DFT results

formula	case	method	remark	piezoelectric constant e33 [C/m²]	piezoelectric constant e31 [C/m²]	piezoelectric constant e32 [C/m²]	piezoelectric constant e15 [C/m²]	piezoelectric constant e24 [C/m²]
polar orthorhombic (Pca21) Hf0.5Zr0.5O2 with Sr on 3.12% of the cation sites and compensating vacancies on 1.56% of the O sites	ε_biax = +1%, (111) film, one Zr16Hf15SrO63 SQS, monodomain, axes: 1 long, 3 along P (P = 0 in fluorite)	DFT-r2SCAN	not checked against measurements	-1.26	-2.05	-1.74	-0.38	0.59